Computed values

monoclinic HfO2 in P21/c, Sc on Hf's site next to a vacancy of O, charge +2, spin 1/2, on the O site with 3 Hf at a mean 2.08 Å, about C1 symmetry, nucleus: Hf with 7 O at 2.04 to 2.26 Å, 4.61 Å from the atom with the most spin; HSE06 (remark: the isotropic part lacks core polarization); ¹⁷⁷Hf A-tensor eigenvalue of smallest magnitude: 1.84 MHz; principal component of A(¹⁷⁷Hf) with the second-largest magnitude: 1.88 MHz; principal component of A(¹⁷⁷Hf) with the largest absolute value: 5.46 MHz